DFT results

r2SCAN on HSE06 geometries run on 4H-silicon carbide, B interstitial defect, 4H polytype, charge 0, spin 1/2, about Cs symmetry, nucleus: C with 4 Si at 1.86 to 1.89 Å, 2.81 Å from the atom with the most spin, mean of 2 alike (remark: this charge is never the stable one; in a test radical the isotropic part was over 25% off the all-electron value) finished: isotropic ¹³C hyperfine coupling a = 18.4 MHz, axial ¹³C hyperfine coupling b (A∥ = a + 2b) = 1.71 MHz
r2SCAN on HSE06 geometries run on beta-gallium oxide, F atom occupying an O lattice site adjacent to a C atom occupying an O lattice site, charge 0, spin 1/2, on the O site with 3 Ga at a mean 1.91 Å and the O site with 3 Ga at a mean 1.87 Å, about C1 symmetry, nucleus: C with 3 Ga at 1.87 to 1.89 Å, part of the defect and with the most spin (remark: this charge is never the stable one; in a test radical the isotropic part was over 25% off the all-electron value) finished: isotropic ¹³C hyperfine coupling a = 153 MHz, axial ¹³C hyperfine coupling b (A∥ = a + 2b) = 72.1 MHz
PBEsol on HSE06 geometries run on diamond cubic silicon (space group Fd-3m), H interstitial defect adjacent to a C interstitial defect, charge 0, spin 1/2, about C1 symmetry, nucleus: C with 1 H at 1.10 Å and 3 Si at 1.84 to 1.91 Å, part of the defect, 1.84 Å from the atom with the most spin (remark: rough, as it's sensitive to the k-mesh) finished: isotropic ¹³C hyperfine coupling a = 3.38 MHz, axial ¹³C hyperfine coupling b (A∥ = a + 2b) = 1.30 MHz
PBEsol on HSE06 geometries run on cubic diamond (carbon), C self-interstitial, charge -1, spin 1/2, about C2v symmetry, nucleus: C with 4 C at 1.52 to 1.55 Å, 2.45 Å from the atom with the most spin, mean of 2 alike finished: isotropic ¹³C hyperfine coupling a = 16.5 MHz, axial ¹³C hyperfine coupling b (A∥ = a + 2b) = 1.03 MHz, net spin on the atom (in its Voronoi cell) = 0.004 electrons
HSE06 run on wurtzite aluminum nitride, Al-site vacancy adjacent to a C atom occupying a N lattice site, charge -1, spin 1/2, about Cs symmetry, nucleus: C with 3 Al at 1.93 to 1.94 Å, part of the defect, 3.4 Å from the atom with the most spin (remark: this charge is never the stable one) finished: isotropic ¹³C hyperfine coupling a = 1.34 MHz, axial ¹³C hyperfine coupling b (A∥ = a + 2b) = -4.73 MHz, net spin on the atom (in its Voronoi cell) = -0.028 electrons, net p spin on the atom (in its PAW sphere) = -0.008 electrons
DD-PBE0 on HSE06 geometries run on beta-silicon nitride (space group P6₃/m), O interstitial defect adjacent to a C atom occupying a N lattice site, charge 0, spin 1/2, on the N site with 3 Si at a mean 1.74 Å, about Cs symmetry, nucleus: C with 1 O at 1.37 Å and 3 Si at 1.85 to 1.89 Å, part of the defect, 1.37 Å from the atom with the most spin finished: isotropic ¹³C hyperfine coupling a = -20.9 MHz, axial ¹³C hyperfine coupling b (A∥ = a + 2b) = 13.2 MHz, net spin on the atom (in its Voronoi cell) = 0.129 electrons
DD-PBE0 on HSE06 geometries run on α-quartz silica, C atom occupying an O lattice site adjacent to a C atom occupying an O lattice site, charge +1, spin 1/2, about C1 symmetry, nucleus: C with 1 C at 1.30 Å and 2 Si at 1.82 to 1.88 Å, part of the defect, 1.3 Å from the atom with the most spin (remark: this charge is never the stable one) finished: isotropic ¹³C hyperfine coupling a = -16.9 MHz, axial ¹³C hyperfine coupling b (A∥ = a + 2b) = 25.1 MHz, net spin on the atom (in its Voronoi cell) = 0.220 electrons